Calculated properties

At the GGA-PBEsol level, AlB2-type ScB₂ (-1.5% uniaxial strain along [0001]) shows a density of electronic states g(E) within roughly 0.2 eV on either side of the Fermi level of 0.299 states/eV per atom, a Fermi velocity averaged over the Fermi surface of 6.140 10⁵ m/s, an E(ε) − E(0) of 2.702 meV/atom and a uniaxial stress (+ tensile, − compressive) of -5.649 GPa.

At the HSE level, VPd2 (space group Immm) (-2.4% uniaxial strain along [001]) shows a lowest Γ-point phonon frequency excluding acoustic modes (imaginary reported as negative) of 135.8 1/cm.

At the GGA-PBEsol level, SrCuSi (space group P6₃/mmc) shows a density of electronic states g(E) within roughly 0.2 eV on either side of the Fermi level of 0.699 states/eV per atom, an unscreened plasma energy averaged over polarisation directions of 4.856 eV, a bare in-plane plasma frequency ωp,ab of 5.891 eV, an unscreened plasma frequency along c of 1.153 eV, a directionally averaged resistivity–mean free path product of 13.67 10⁻¹⁶ Ω m² and a ρ0λ within the basal plane of 9.472 10⁻¹⁶ Ω m².

According to GGA-PBEsol, Li2CaSiSe4 (space group I-4) has a bulk modulus B0 of 31 GPa.

According to r²SCAN, beta-PtO₂ (space group Pnnm) (-3% uniaxial strain along [001]) has a lowest Γ-point phonon frequency excluding acoustic modes (imaginary reported as negative) of 176.7 1/cm.

At the r²SCAN level, Al4P3As (space group Pmm2) shows a lowest Γ-point phonon frequency excluding acoustic modes (imaginary reported as negative) of 107.0 1/cm, an average κL at 300 K of 52.30 W/(m K) and a κl,avg (300 K, no isotope scattering) of 52.30 W/(m K).

At the HISS+SOC level, ordered KGa₀.₅In₀.₅O₂ (space group P2/m) shows an atomic volume of 13.0 Å³/atom.

At the GW (G₀W₀@r²SCAN) level, SrPb₂SnTe₄ (space group P4/mmm) shows a calculated bandgap of 0.78 eV.

According to DFT-LDA, Fr₂K₂OBrCl (space group I4mm) has a calculated bandgap of 1.00 eV.

At the GGA-PBEsol level, Tl₂SbBi (space group I-42d) shows an atomic volume of 38.5 Å³/atom.

At the r²SCAN level, HfMo2NbN4 (space group Pmm2) (remark: doubtful: the average over energy may be far from the value at the Fermi level itself, and can even change the other way) shows a density of electronic states g(E) within roughly 0.2 eV on either side of the Fermi level of 0.290 states/eV per atom.

At the r²SCAN level, Ca₂YAuO₆ (space group Fm-3m) shows a lowest Γ-point phonon frequency excluding acoustic modes (imaginary reported as negative) of -227.6 1/cm, an average ε∞ of 4.875, a polarization-averaged long-wavelength refractive index of 2.208 and a birefringence (ne − no) of 0.000.

At the GGA-PBEsol level, L12 FePt3 (space group Pm-3m) (+3% uniaxial strain along [110]) (remark: not the ground state; without LO-TO splitting) shows a top zone-centre optical mode of 193 1/cm.

According to PBEsol+DMFT, Li₂TiCrS₄ (space group P2/m) has a largest lasting magnetic moment of any d shell in the paramagnetic regime of 3.250 μ_B and a maximum instantaneous local moment of a d shell of 3.457 μ_B.

According to GGA-PBEsol, MgLu₂N (space group P6₃/mmc) has a 300 K lattice-scattering resistivity in the basal plane of 26.51 μΩ-cm, a ρph(300 K) along c of 100.8 μΩ-cm, an electron-phonon coupling constant λ of 0.479 and an electronic mean free path at T = 300 K of 3.940 nm.

At the SevenNet-l3i5 (machine-learned potential) level, RbK2TlI4 (space group P2/m) shows a lowest Γ-point phonon frequency excluding acoustic modes (imaginary reported as negative) of 12.93 1/cm.

According to HSE, TiRuAl₂ (space group F-43m) (+1.2% biaxial strain in the (001) plane) has a calculated bandgap of 0.87 eV.

According to GGA-PBEsol, ordered RbLiCdSe₀.₅S₁.₅ (space group C2) has a polycrystalline longitudinal sound velocity of 3.328 km/s, a transverse acoustic velocity vT in polycrystalline form of 1.842 km/s and a Debye temperature from elastic wave velocities of 211.3 K.

According to r²SCAN, B₄P₃Sb (space group Amm2) (-0.75% uniaxial strain along [100]) has an atomic volume of 13.1 Å³/atom.

At the HSE06+D3 level, PbCl4 (space group I-42m) (at 4.5 GPa) shows a relative volume change of -27.57 %.

At the GGA-PBEsol level, Cs3TlF4 (space group R3m) (remark: without LO-TO splitting) shows a top zone-centre optical mode of 206 1/cm.

At the r²SCAN level, Ru₂Si (space group P-62m) (on the lattice of Co2Si) shows a ⟨dNN⟩ of 2.252 angstrom and a mean first-shell distance at the Ru site of 2.526 angstrom.

At the rev-vdW-DF2 level, ordered La₂Sc₂Se₀.₅S₀.₅ (space group C2/m) (remark: doubtful: it includes the strain energy of another functional's geometry) shows an E_form of -0.56 eV per atom.

According to HSE, CdGeO3 (space group R-3) (on the lattice of ZnGeO3) has a calculated smallest valence-to-conduction band gap at the same k-point of 4.620 eV.